Simulation summary

compound & case & method & remark & result \\
\hline
free-standing Hf0.5Zr0.5O2 slab (parent phase: tetragonal P42/nmc, orientation: (001), cation layers: 6) & indices defined for lattice constants 3.6, 3.6, 5.2 Å, hafnium and zirconium occupying alternate planes, double-sided adsorption with 1 H2O per side in a 26 Å² cell & r2SCAN+rVV10 & not checked against measurements; the film left that phase as it relaxed, and what it became depends on the search; sensitive to the arrangement of H & mean bond length in cation layer 1 (counted from the face with the higher vacuum level) 2.110 Å; mean bond length in cation layer 2 (counted from the face with the higher vacuum level) 2.134 Å; mean bond length in cation layer 3 (counted from the face with the higher vacuum level) 2.139 Å; mean bond length in cation layer 4 (counted from the face with the higher vacuum level) 2.139 Å; mean bond length in cation layer 5 (counted from the face with the higher vacuum level) 2.135 Å; mean bond length in cation layer 6 (counted from the face with the higher vacuum level) 2.114 Å \\
free-standing ZrO2 slab (parent phase: antipolar orthorhombic Pbca, orientation: (211), cation layers: 5) & top and bottom surfaces each with 8 H2O added per 91 Å², Miller indices of the 10.1 × 5.3 × 5.1 Å cell & r2SCAN+rVV10 & not checked against measurements & mean bond length in cation layer 1 (counted from the surface, mean of both faces) 2.150 Å; mean bond length in cation layer 2 (counted from the surface, mean of both faces) 2.151 Å; mean bond length in cation layer 3 (counted from the surface, mean of both faces) 2.151 Å \\
free-standing HfO2 slab (parent phase: tetragonal P42/nmc, orientation: (100), cation layers: 8) & indices based on a 3.6 × 3.6 × 5.2 Å unit cell, Cl substituted for 1 O per 37 Å² on each face, 2 Cl per O removed & r2SCAN+rVV10 & not checked against measurements; it may have no barrier to the lower form; only metastable & mean bond length in cation layer 1 (counted from the surface, mean of both faces) 2.161 Å; mean bond length in cation layer 2 (counted from the surface, mean of both faces) 2.133 Å; mean bond length in cation layer 3 (counted from the surface, mean of both faces) 2.157 Å; mean bond length in cation layer 4 (counted from the surface, mean of both faces) 2.149 Å \\